gas-phase addition pathway from MoO2F2 + SiH4 to MoH(O)(SiH3O)F2 by transition-state theory with Eckart tunneling on ωB97M-V//ωB97X-D3(BJ) (remark: not checked against measurements; may be far slower at low pressure) → log10 of the per-collision reaction probability at 100 °C in the high-pressure limit -14.7, log10 of the per-collision reaction probability at 200 °C in the high-pressure limit -12.5, log10 of the per-collision reaction probability at 300 °C in the high-pressure limit -11.0, log10 of the per-collision reaction probability at 400 °C in the high-pressure limit -9.9
gas-phase conversion of Si(CH3)4 to CH3Si(CH3)2SiH3 via silylation by SiH4 with release of CH4 by transition-state theory with Eckart tunneling on ωB97M-V//ωB97X-D3(BJ) (remark: not checked against measurements) → log10 of the per-collision reaction probability at 100 °C in the high-pressure limit -49.0, log10 of the per-collision reaction probability at 200 °C in the high-pressure limit -39.4, log10 of the per-collision reaction probability at 300 °C in the high-pressure limit -33.0, log10 of the per-collision reaction probability at 400 °C in the high-pressure limit -28.5
bare TiN(100), reaction Ru(chd)(CO)3 → C9H7O3Ru* + H* (by C-H scission, on the surface's metal atoms; Ru(chd)(CO)3 = tricarbonyl(1,3-cyclohexadiene)ruthenium) at a full inhibitor layer of acetylacetone (enol) (bound by Hacac → C5H7O2* + ½ H2; 3.4 per nm²), less one molecule per cell,, 1.78 nm² cell, gas at 10 Pa by transition-state theory on r2SCAN+rVV10 (remark: not checked against measurements; from a constrained structure, not a true saddle; with estimated vibrations) → log10 of the reaction probability at 250 °C -19.3
Si0.5Ge0.5(100)-p(2×2) (bare surface, buckled dimers), reaction PCl3 → PCl2* + Cl*, in-plane cell area 1.22 nm², pressure of the gas 10 Pa by transition-state theory on HSE06-D3(BJ)//r2SCAN+rVV10 (remark: r2SCAN+rVV10 missed its lab check on sticking probabilities; an upper limit; no saddle was found; one random arrangement of the alloy) → log10 of the reaction probability at 250 °C 0.0
clean (110) facet of W, reaction HfCp2Me2 → C12H15Hf* + H* (by C-H scission; HfCp2Me2 = bis(cyclopentadienyl)dimethylhafnium), in-plane cell area 1.13 nm², pressure of the gas 10 Pa by transition-state theory on r2SCAN+rVV10 (remark: this method missed its lab check on sticking probabilities; a higher saddle may lie on the way; a lower path may exist; with estimated vibrations) → log10 of the reaction probability at 250 °C 0.0
gas-phase reaction MoOCl4 + Si(NH2)(OSiH3)3 → Mo(NHSi(OSiH3)3)(OH)Cl4, second reactant: a molecular model of an amino group on oxide; surface modeled: silicon oxynitride by transition-state theory with Eckart tunneling on ωB97M-V//ωB97X-D3(BJ) (ωB97X-V for some structures) (remark: not checked against measurements) → log10 of the per-collision reaction probability at 100 °C in the high-pressure limit -27.1, log10 of the per-collision reaction probability at 200 °C in the high-pressure limit -23.0, log10 of the per-collision reaction probability at 300 °C in the high-pressure limit -20.3, log10 of the per-collision reaction probability at 400 °C in the high-pressure limit -18.4
bare WC(0001), ending in W, reaction HfCl4 → HfCl3* + Cl*, in-plane cell area 0.88 nm², pressure of the gas 10 Pa by transition-state theory on rev-vdW-DF2//r2SCAN+rVV10 (remark: this method missed its lab check on sticking probabilities; a higher saddle may lie on the way; a lower, reacted state exists; an upper limit; no saddle was found) → log10 of the reaction probability at 250 °C 0.0
a-WO3 surface (4.1 OH nm⁻²) representing the native oxide of tungsten, reaction O-H* + Si(nPr)(OMe)3 → O-Si(nPr)(OMe)2* + MeOH (Si(nPr)(OMe)3 = trimethoxy(propyl)silane), in-plane cell area 1.46 nm², pressure of the gas 10 Pa by transition-state theory on ωB97M-V//r2SCAN+rVV10 (remark: r2SCAN+rVV10 missed its lab check on sticking probabilities; a higher saddle may lie on the way; an upper limit; no saddle was found; one patch of a glass that a learned potential made) → log10 of the reaction probability at 250 °C 0.0
clean (0001) facet of Ru, reaction MoO2Br2 → MoO2Br* + Br*, in-plane cell area 1.01 nm², pressure of the gas 10 Pa by transition-state theory on rev-vdW-DF2//r2SCAN+rVV10 (remark: this method missed its lab check on sticking probabilities; an upper limit; no saddle was found) → log10 of the reaction probability at 250 °C 0.0
(0001) facet of hexagonal La2O3 bearing 10.0 hydroxyl (OH) groups per square nanometer, reaction OH* + BuSH → SBu* + H2O (BuSH = butanethiol), in-plane cell area 1.20 nm², pressure of the gas 10 Pa by transition-state theory on r2SCAN+rVV10 (remark: this method missed its lab check on sticking probabilities; an upper limit; no saddle was found; the slab has a lower form; the surface has many forms, and lower ones may exist) → log10 of the reaction probability at 250 °C -0.1
a-Ta2O5 (4.7 OH/nm²), reaction O-H* + HfCl4 → O-HfCl3* + HCl at a full inhibitor layer of bis(dimethylamino)dimethylsilane (bound by SiMe2(NMe2)2 + H* → SiC4H12N* + C2H7N; 3.1 per nm²), less one molecule per cell,, in-plane cell area 1.27 nm², pressure of the gas 10 Pa by transition-state theory on ωB97M-V//r2SCAN+rVV10 (remark: not checked against measurements; one patch of a glass that a learned potential made; other bonds change too; the slab has a lower form; with estimated vibrations) → log10 of the reaction probability at 250 °C -1.5
gas-phase ligand exchange SiHCl3 + Al(N(CH3)2)3 → SiHCl2N(CH3)2 + Al(N(CH3)2)2Cl by transition-state theory with Eckart tunneling on ωB97M-V//ωB97X-D3(BJ) (remark: not checked against measurements; overstated, as the saddle lies below the reactants) → log10 of the per-collision reaction probability at 100 °C in the high-pressure limit -3.9, log10 of the per-collision reaction probability at 200 °C in the high-pressure limit -4.4, log10 of the per-collision reaction probability at 300 °C in the high-pressure limit -4.7, log10 of the per-collision reaction probability at 400 °C in the high-pressure limit -4.9